First-principles data

[hybrid DFT (HSE06)] near-interface arsenic vacancy in the Al2O3/In-terminated InAs(001) stack, 2.0 Å deep in InAs, measured from interface 1 (upper cation-terminated (001) face of InAs against Al2O3), 4 In neighbours (remark: one site in one model; shallow levels aren't counted; a nearby site is lower; a lower state of another sort isn't counted; includes a wider rearrangement of the stack; the defect moves or rebonds away from this site): equilibrium trap charge state with the Fermi level at Ev of InAs = 3 e, stable charge state for the Fermi level at the InAs conduction band minimum = 1 e